Calculated properties

crystal  symmetry  theory  result  observed
Be₂BaN₂  I4/mcm  DFT (r2SCAN)  ΔHf -1.1 eV atom⁻¹  -
Hf2Zr2C3  C2/m  DFT (r2SCAN)  ΔHf -0.9 eV atom⁻¹  -
BiLuO₄ (11-1)  P2/c  DFT (r2SCAN)  surface energy per unit area 1.0 J m⁻²  -
chromium vanadate-III  -  r2SCAN+U+rVV10  incompressibility 110 GPa  bulk modulus 63 GPa (CrVO4-type)
Gd2SiO5  P21/c  r2SCAN+rVV10  density 6.85 g/cc; formation energy ΔEcp relative to the most competing phases -44 meV/atom; cohesive energy (E_coh) 7.08 eV atom⁻¹  density 6.71 g/cm³
Ti₃FeRbO₈  Cm  r2SCAN+U  G-modulus 53 GPa; Young's modulus 142 GPa  -
AlCo₈  I4/mmm  DFT (r2SCAN)  magnetic moment per atom 1.5 μB per atom  -
Bi₅InZn₂ (010)  Cm  r2SCAN+rVV10  work function Φ 4.2 eV  -
Cu₄KSe₂ (10-14)  R-3m  DFT (r2SCAN)  surface energy per unit area 0.2 J m⁻²  -
Bi₂K₃I₆Br₃ (112)  P2₁/c  r2SCAN+rVV10  surface energy per unit area 0.2 J m⁻²  -
BiCsCl₄  C2/c  r2SCAN+rVV10  mean atomic volume 35 Å³/atom  -
double perovskite ReBa₂LiO₆  Fm-3m  r2SCAN+rVV10  ΔHf -2.7 eV atom⁻¹  -
Tl2Ti4O9  C2/m  r2SCAN+rVV10  hole polaron level above the VBM 1.68 eV; hole self-trapping energy 0.566 eV  -
V₂MgO₅  Cmcm  r2SCAN+U  theoretical smallest direct band-gap energy Eg,dir 2.28 eV  -
Ga₂TlSc₅ (001)  I4/mcm  DFT (r2SCAN)  surface energy per unit area 1.3 J m⁻²  -
AlU₂C₂  I4/mmm  r2SCAN+rVV10  ΔHf -0.2 eV atom⁻¹  -
GaInCuLiTe₄  I-4  r2SCAN+rVV10  incompressibility 41 GPa  -
GaSr₄Sb  Pnma  r2SCAN+rVV10  magnetic moment per atom 0.0 μB per atom  -
PbZn2GeN4  Pmn21  hybrid DFT (HSE06)  mean atomic volume 13 Å³/atom  -
MoPd4  R-3m  DFT (r2SCAN)  mean atomic volume 15 Å³/atom  -
pseudowollastonite-type strontium germanate (10-1)  -  DFT (r2SCAN)  ionisation energy 6.6 eV  -
Pd₂Y₃ (10-10)  R-3  r2SCAN+rVV10  work function Φ 3.4 eV  -
RhAsSe (100)  P2₁3  DFT (r2SCAN)  surface energy per unit area 1.1 J m⁻²  -
RbKTe2  P-62m  r2SCAN+rVV10  incompressibility 15 GPa  -